DFT results

According to MACE-MPA-0 (machine-learned potential), the point defect In(Cd) (site 4 of 6) in Cd6HgS4Se3 in R3m (1 out of 18) has a substitution energy of 0.40 eV.
According to r²SCAN, the point defect Sn(Zn) in Zn2SiO4 phase II (1 out of 8) has a substitution energy of 2.31 eV.
At the HSE level, the point defect N(C) in Ge2Si5C in Amm2 (1 out of 4) shows a substitution energy of -0.80 eV.
According to r²SCAN, the point defect In(Si) in Y4SiPTe2 in P2/m (1 out of 4) has a substitution energy of 1.50 eV.
At the PET-MAD-S 1.6 (machine-learned potential) level, Ga substituting for Zn in Y6RhZn in C2/m (1 in 4) shows a substitution energy of -0.45 eV.
At the PET-OMat-S (machine-learned potential) level, the point defect Ta(Nb) in Nb2Mn3Ge in P63/mmc (1 out of 12) shows a substitution energy of 0.00 eV.
At the PET-OMat-S+D3(BJ) (machine-learned potential) level, the point defect Zn(Ga) (site 2 of 2) in Ga3AlAs2Sb2 in C2 (1 out of 12) shows a substitution energy of 0.39 eV.
According to r²SCAN, Sb substituting for Sn in SnSiTe3 in P-1 (1 in 6) has a substitution energy of 0.59 eV.